Simulation summary

We ran GGA-PBEsol on the band of the antisymmetric Mo-O stretch of O bonded to Ga and Mo (one mode per cell) at the reacting site after the step MoO2Cl2 → MoO2Cl* + Cl* on bare GaAs(110) (1.4 nm² cell) (remark: not checked against measurements; the product may have lower forms) and found that its infrared intensity I⊥ (per cell, field perpendicular to the surface plane) is 0.0 km/mol. When the band of the bend of CH bonded to two C and Ru (mixed with the C-C stretch of CH bonded to two C and Ru; the 4th highest in wavenumber of 5 such; 2 modes per cell) at the reacting site before the step O-Ru(C5H5)* + HCOOH → O-Ru(O2CH)* + CpH (earlier: RuCp2 binds at O-H and loses Cp as CpH) on Q³ α-cristobalite SiO2(101) surface (4.9 SiOH nm⁻²) (1.6 nm² surface cell) is calculated with r2SCAN+rVV10 (remark: not checked against measurements), the infrared intensity I⊥ (per cell, field perpendicular to the surface plane) is 0.8 km/mol. We ran GGA-PBEsol on the band of the antisymmetric C-H stretch of CH3 bonded to C (4 modes per cell) at the reacting site after the step O-AlMe(OiPr)* + H2O → O-Al(OH)(OiPr)* + CH4 (earlier: AlMe2(OiPr) monomer binds at O-H and loses Me as CH4) on amorphous InGaZnO4 surface with 6.9 OH groups per nm² (1.2 nm² surface cell) (remark: not checked against measurements; one small patch, and a learned potential made the glass; the product may have lower forms; rough, from few k-points) and found that its IIR per cell (in-plane, x + y) is 39 km/mol. When the band of the antisymmetric Si-C stretch of CH3 bonded to Si (mixed with the rock of CH3 bonded to Si; one mode per cell) at the reacting site after the step O-H* + SiMe2(NMe2)2 → O-SiMe2(NMe2)* + HNMe2 on surface-hydroxylated α-Al2O3(0001) with bridge-bonded OH at an areal density of 15.3 nm⁻² (1.4 nm² surface cell) is calculated with rev-vdW-DF2 (remark: not checked against measurements; the product may have lower forms), the infrared intensity I⊥ (per cell, field perpendicular to the surface plane) is 1.9 km/mol. When the band of the scissor of SiH2 bonded to two Ge (one mode per cell) at the reacting site after the step SiH2(g) → SiH2* (at the two atoms of one dimer (bare Ge and bare Ge)) on clean 2×1-reconstructed Si(001) surface (2.4 nm² surface cell) is calculated with r2SCAN+rVV10 (remark: not checked against measurements; the product may have lower forms), the infrared intensity I⊥ (per cell, field perpendicular to the surface plane) is 65 km/mol. We ran GGA-PBEsol on the band of the rock of CH3 bonded to N (the 2nd highest in wavenumber of 3 such; one mode per cell) at the reacting site after the step O-H* + SiMe2(NMe2)2 → O-SiMe2(NMe2)* + HNMe2 on hydroxylated monoclinic HfO2(-111), with 2.3 terminal OH and 2.3 bridging OH per nm² (1.3 nm² cell) (remark: not checked against measurements; the product may have lower forms) and found that its infrared intensity I⊥ (per cell, field perpendicular to the surface plane) is 0.3 km/mol. When the band of the Si-N stretch of NH2 bonded to Si (the higher in wavenumber of 2 such; 2 modes per cell) at the reacting site after the step N-H* + Hf(NMe2)4 → N-Hf(NMe2)3* + HNMe2 on β-Si3N4(0001) with NH2 and NH coverages of 6.0 and 6.0 nm⁻² (1.5 nm² surface cell) is calculated with rev-vdW-DF2 (remark: not checked against measurements; the product may have lower forms), the infrared intensity I⊥ (per cell, field perpendicular to the surface plane) is 13 km/mol. We ran GGA-PBEsol on the band of the antisymmetric C-H stretch of CH3 bonded to C (3 modes per cell) at the reacting site after the step AlMe2(OiPr) → AlMe(OiPr)* + Me* on Ru(0001) with no preadsorbed species (1.0 nm² surface cell) (remark: not checked against measurements; the product may have lower forms) and found that its infrared intensity I⊥ (per cell, field perpendicular to the surface plane) is 1.2 km/mol.